Simulation summary

DD-PBE0 run on substitutional N on the O site in amorphous In-Zn-O (In:Zn = 1:3), O site originally coordinated by three In (2.08, 2.11, 2.35 Å) and one Zn (2.15 Å) (remark: a learned potential made the glass; not checked against measurements, and a related check on crystals missed; one site in one model) finished: reaction energy of filling the O vacancy (negative if favourable) (from ½N2, charge 0 when empty and -1 when filled, Fermi level at the conduction band minimum) = 1.14 eV, reaction energy of filling the O vacancy (negative if favourable) (from ½N2, charge +2 when empty and -1 when filled, Fermi level at the conduction band minimum) = 1.03 eV
HSE run on F_O in a-Ga₂O₃, site: O, original bonds: O–Ga 1.86 Å, O–Ga 1.86 Å, O–Ga 1.91 Å (remark: a learned potential made the glass; not checked against measurements; one site in one model) finished: reaction energy of filling the O vacancy (negative if favourable) (from ½F2, charge 0 when empty and +1 when filled, Fermi level at the conduction band minimum) = -3.39 eV, reaction energy of filling the O vacancy (negative if favourable) (from ½F2, charge +2 when empty and +1 when filled, Fermi level at the conduction band minimum) = -6.23 eV
r²SCAN run on single Cl-for-O substitution in an amorphous oxide with cation composition In:Ga:Zn = 2:1:2, host O site with Zn/Ga/In/In neighbours originally at 1.88/2.07/2.16/2.34 Å (remark: a learned potential made the glass; not checked against measurements; one site in one model) finished: reaction energy of filling the O vacancy (negative if favourable) (from ½Cl2, charge 0 when empty and +1 when filled, Fermi level at the conduction band minimum) = -2.18 eV, reaction energy of filling the O vacancy (negative if favourable) (from ½Cl2, charge +2 when empty and +1 when filled, Fermi level at the conduction band minimum) = -1.31 eV
r²SCAN run on substitutional N on the O site in amorphous Ga-Zn-O (Ga:Zn = 1:1), O site originally coordinated by two Ga at 1.84 and 1.86 Å and one Zn at 1.94 Å (remark: a learned potential made the glass; not checked against measurements, and a related check on crystals missed; one site in one model) finished: reaction energy of filling the O vacancy (negative if favourable) (from ½N2, charge 0 when empty and -1 when filled, Fermi level at the conduction band minimum) = 0.46 eV, reaction energy of filling the O vacancy (negative if favourable) (from ½N2, charge +2 when empty and -1 when filled, Fermi level at the conduction band minimum) = -0.20 eV